{"compound": "Hf5Mn4Ru", "space_group": "P4/mmm", "system": "(110) surface, 6.7 Å film", "method": "PBEsol", "density of states within about 0.2 eV of the Fermi level [states/eV per atom]": 1.139, "spin polarisation near the Fermi level [%]": -49.18, "largest spin moment on one atom [μB]": 2.372}
{"compound": "Ba2La4As3N2", "space_group": "I4/mmm", "system": "(101) surface, 4.8 Å film", "method": "r2SCAN", "density of states within about 0.2 eV of the Fermi level [states/eV per atom]": 0.475}
{"compound": "tetragonal YRu4P2", "space_group": "P42/mnm", "system": "(0 0 1)-oriented surface, 9.4 Å film", "method": "HSE06", "density of states within about 0.2 eV of the Fermi level [states/eV per atom]": 0.690}
{"compound": "cubic YScInAl", "space_group": "F-43m", "system": "(1 1 0)-oriented surface, 10.0 Å film", "method": "HSE06", "density of states within about 0.2 eV of the Fermi level [states/eV per atom]": 0.408}